Calculated properties

| Crystal | Symmetry | Method | Remark | Hole eff. mass (directional harmonic avg.) [mₑ] |
|---|---|---|---|---|
| SrHfP$_{2}$O$_{8}$ | P$\bar{3}$m1 | BEEF-vdW | - | 2.251 |
| RbAsBr4 | C2 | DFT (PBEsol) | doubtful | 3.182 |